{"formula": "beta-silicon nitride", "case": "substitutional O impurity at the N site complexed with a substitutional C impurity at the Si site, charge -2, spin 1/2, on the N site with 3 Si at a mean 1.74 Å, about C1 symmetry, nucleus: N with 1 C at 1.46 Å and 2 Si at 1.74 Å, 1.46 Å from the atom with the most spin", "xc": "HSE06", "isotropic part of the nitrogen-14 hyperfine tensor [MHz]": -2.74, "¹⁴N dipolar HFCC A_dip (A∥ = A_iso + 2A_dip) [MHz]": 3.84, "¹⁴N quadrupole coupling constant e²qQ/h [MHz]": -3.08, "asymmetry of the EFG tensor": 0.73, "spin-up minus spin-down electron count in the atom's Voronoi cell [electrons]": 0.076, "s-projected spin magnetization within the atom's PAW sphere [electrons]": -0.001}
{"formula": "ferroelectric Pca21-phase Hf0.75Zr0.25O2 with uncompensated V_O (3.12% of O sites)", "case": "stress-free, one quasi-random Hf24Zr8O62 cell", "xc": "r²SCAN+rVV10", "average AIM (Bader) charge of Hf [e]": 2.69, "average AIM (Bader) charge of Zr [e]": 2.49, "average AIM (Bader) charge of O [e]": -1.36}
{"formula": "amorphous InGaZnO4", "case": "Zn atom (bonded to 4 O; 3.58 Å from the defect) at an O vacancy (charge +2; the missing O was bonded to 2 In, 1 Ga and 1 Zn; nearest metals Ga at 2.2 Å, Zn at 2.4 Å, In at 2.4 Å, In at 3.0 Å and Zn at 3.4 Å)", "xc": "r2SCAN", "remark": "not checked against measurements; a learned potential made the glass; without the cell's charged background, about 0.2 eV higher per unit of positive charge; with the core hole its sign may differ", "ΔE_B(Zn 1s, initial state) with respect to the pristine-film Zn average [eV]": 0.17, "initial-state chemical shift of the Zn 1s XPS binding energy from the same atom's defect-free value [eV]": 0.02}
{"formula": "amorphous Ga2O3", "case": "O atom (bonded to 3 Ga; 2.82 Å from the defect) at an O vacancy (charge 0; the missing O was bonded to 4 Ga; nearest metals Ga at 1.4 Å, Ga at 2.0 Å, Ga at 2.1 Å, Ga at 2.2 Å and Ga at 3.4 Å)", "xc": "r2SCAN", "remark": "such values missed their lab check; a learned potential made the glass; the sign means little, as η is near 1", "electric quadrupole coupling constant C_Q of the O-17 nucleus [MHz]": 4.33, "asymmetry η_Q of the quadrupole coupling tensor": 0.94}
{"formula": "diamond cubic silicon", "case": "Ge–vacancy pair, net spin 1 μB at charge +1 and 0 μB at charge 0", "xc": "HSE06", "remark": "the spin is unsure", "ΔQ (+1/0) [amu^½ Å]": 6.34, "largest single-atom relaxation between charge states +1 and 0 [Å]": 0.55}
{"formula": "gaseous Pt(CO)(PF3)", "case": "name: carbonyl(trifluorophosphine)platinum", "xc": "ωB97M-V//ωB97X-D3(BJ)", "remark": "not checked against measurements", "EA_adiab [eV]": 0.91}
{"formula": "the gas-phase reaction CH2F2 → CH2F + F", "xc": "a collision-limit estimate on CCSD(T)//PBE0-D3(BJ) with Lindemann falloff", "remark": "not checked against measurements", "decadic logarithm of the maximum rate coefficient in s⁻¹ at 300 °C in 100 Pa of N2": -30.7}
{"formula": "gas-phase reaction La(Me-amd)3 → La(Me-amd)2 + Me-amd", "case": "Me-amd: N,N'-dimethylacetamidinato", "xc": "PBE0-D3(BJ)", "La-N bond distance to the departing ligand in the reactant complex [Å]": 2.507, "total Wiberg-Mayer bond index to the leaving ligand": 0.91, "Bader charge of the leaving ligand in the reactant [e]": -0.73, "electronic dissociation energy to unrelaxed fragments [kJ/mol]": 469}
{"formula": "N(CH3)2* → CH3NCH2* + H* on the Al-terminated θ-CuAl2(001) surface", "xc": "r²SCAN+rVV10//rev-vdW-DF2", "remark": "the same calculation in rev-vdW-DF2 missed its lab check; the barrier may be too low, as DFT didn't follow the whole path", "energy barrier for the surface reaction from the adsorbed initial state [eV]": 1.19}
{"formula": "interstitial O at the Σ11 (113)[1-10] symmetric tilt grain boundary in fluorite NiSi2", "case": "one solute atom per 0.72 nm²", "xc": "PBEsol", "remark": "not checked against measurements", "ΔW_sep per solute atom (Rice-Wang), as-cleaved solute site, negative for embrittlement [eV]": -0.59}
{"formula": "reaction Co(tmeda)Cl2(g) + 1/2 SiH2I2(g) → Co(s) + tmeda(g) + 1/2 SiCl2(g) + 1/2 I2(g) + HCl(g)", "case": "tmeda: tetramethylethylenediamine", "xc": "ωB97M(2) with measured sublimation enthalpies", "remark": "the same calculation in ωB97M-V missed its lab check", "298 K reaction enthalpy [eV]": 2.28}
{"formula": "wurtzite GaN with Zn on 25% of the cation sites and Nb on 12.5% of the cation sites", "case": "stress-free, one quasi-random Ga30Zn12Nb6N48 cell, single domain", "xc": "PBEsol", "remark": "not checked against measurements", "elastic stiffness constant C11 [GPa]": 281, "elastic stiffness constant C12 [GPa]": 125, "elastic stiffness constant C13 [GPa]": 102, "elastic stiffness constant C33 [GPa]": 284, "elastic stiffness constant C44 [GPa]": 69}
{"formula": "WCl6 adsorbed on fluorinated α-Al2O3(0001), with 15.3 bridging F per nm²", "case": "coverage 0.73 per nm², intact", "xc": "r²SCAN+rVV10", "E_def(surface) [eV]": 0.00, "adsorbate preparation energy [eV]": 0.00, "interaction energy (E_int) of the distorted fragments, adsorbate and surface [eV]": -0.38, "non-local dispersion part of the adsorption energy [eV]": -0.31}
{"formula": "gallium antimonide (GaSb)", "sg": "F-43m, cubic", "case": "Shockley partial with its Burgers vector at 90° to the dislocation line, Burgers vector 1/6⟨112⟩, line along ⟨110⟩, glide plane (111), core structure: glide set, with the double-period reconstruction, dipole array with cores 21 Å apart", "xc": "r2SCAN", "remark": "not checked against measurements", "E_core (r_c = b, mean of Ga and Sb cores) [eV/Å]": 0.105, "total energy per unit length of dislocation line, E_core + E_el + E_SF, Ga/Sb core average [eV/Å]": 0.424, "prelogarithmic energy factor [eV/Å]": 0.142, "excess volume per unit length, mean of the Ga and Sb cores [Å³/Å]": 0.7}
{"formula": "zirconium monosilicide (ZrSi)", "sg": "Cmcm, orthorhombic", "case": "0.2 at.% excess Si", "xc": "RPBE + transition-state theory with r²SCAN vibrations", "remark": "the same calculation in r2SCAN missed its lab check on diffusion in compounds; a lower path may exist", "Arrhenius activation energy of the b-axis net-transport diffusion coefficient (not the tracer one) of Si at 300 °C [eV]": 3.58, "base-10 logarithm of the net-transport diffusion coefficient of silicon along [010], as distinct from its tracer value, in cm²/s at 100 °C": -53.6, "base-10 logarithm of the net-transport diffusion coefficient of silicon along [010], as distinct from its tracer value, in cm²/s at 300 °C": -36.7, "base-10 logarithm of the net-transport diffusion coefficient of silicon along [010], as distinct from its tracer value, in cm²/s at 400 °C": -32.0}
{"formula": "amorphous In-Ga-Zn-O (In:Ga:Zn = 3:1:2)", "case": "O atom (bonded to 2 In, 1 Ga and 1 Zn; 3.83 Å from the defect) at an O vacancy holding one H (charge +1; as H on metal; the missing O was bonded to 1 In and 3 Zn; nearest metals Zn at 2.0 Å, In at 2.1 Å, Zn at 2.4 Å, Zn at 2.5 Å and Zn at 3.4 Å)", "xc": "r2SCAN", "remark": "not checked against measurements; a learned potential made the glass; without the cell's charged background, about 0.2 eV higher per unit of positive charge; with the core hole its sign may differ", "ΔE_B(O 1s, initial state) with respect to the pristine-film O average [eV]": 0.04, "initial-state chemical shift of the O 1s XPS binding energy from the same atom's defect-free value [eV]": -0.03}